platinum digermanide(010) surface [#58], 12.4 Å thick film
functional: SevenNet-0 (machine-learned potential)
γ$_{surf}$: 0.79 J m-2

Cd$_{2}$S$_{3}$Te$_{2}$Zn$_{3}$(11$\bar{2}$0) surface [#160], 6.3 Å thick film
functional: PET-OMat-S (machine-learned potential)
γ$_{surf}$: 0.18 J m-2

N$_{3}$Ti$_{2}$Zr(001) surface [#71], 9.3 Å thick film
functional: GGA-PBE
γ$_{surf}$: 2.67 J m-2

InAl2P3 [P3m1], (11-20) surface, 6.0 Å film
functional: GGA-PBE
γ$_{surf}$: 0.79 J m-2

L10 NiCu [P4/mmm], (101) surface, 12.0 Å film
functional: PET-MAD-S 1.6 (machine-learned potential)
γ$_{surf}$: 1.98 J m-2

tantalum pentoxide(010) surface [#65], 19.5 Å thick film
functional: GGA-PBEsol
γ$_{surf}$: 0.75 J m-2

δ-titanium nitride(110) surface, 5.9 Å thick film
functional: GGA-PBE
remark: doubtful: it includes the strain energy of another functional's geometry
γ$_{surf}$: 2.70 J m-2

AlAs$_{4}$GaIn$_{2}$(010) surface [#8], 4.2 Å thick film
functional: SevenNet-l3i5 (machine-learned potential)
γ$_{surf}$: 0.43 J m-2

Cu$_{2}$Ni(111) surface [#225], 12.7 Å thick film
functional: GGA-PBEsol
remark: doubtful: it includes the strain energy of another functional's geometry
γ$_{surf}$: 1.20 J m-2

N$_{2}$VW(10$\bar{1}$0) surface [#164], 7.3 Å thick film
functional: GGA-PBE
γ$_{surf}$: 2.16 J m-2

AgCs$_{2}$F$_{6}$Ga(110) surface [#225], 12.7 Å thick film
functional: PBE+D3
remark: doubtful: it includes the strain energy of another functional's geometry
γ$_{surf}$: 0.45 J m-2

fcc tin(110) surface, 8.4 Å thick film
functional: r²SCAN
γ$_{surf}$: 0.34 J m-2
observed: Sn (phase not stated): mean surface energy = 0.685 J/m² (at high temperature, zero creep)

corundum-type indium oxide(0001) surface, 4.9 Å thick film
functional: r²SCAN
γ$_{surf}$: 1.39 J m-2

Ga2AlAs2Sb [P3m1], (11-20) surface, 8.4 Å film
functional: PET-MAD-S 1.6 (machine-learned potential)
γ$_{surf}$: 0.64 J m-2

Al$_{2}$GaNP$_{2}$(11$\bar{2}$0) surface [#156], 3.6 Å thick film
functional: GGA-PBE
remark: doubtful: it includes the strain energy of another functional's geometry
γ$_{surf}$: 0.46 J m-2

AlInP$_{2}$(110) surface [#26], 10.4 Å thick film
functional: GGA-PBEsol
γ$_{surf}$: 0.71 J m-2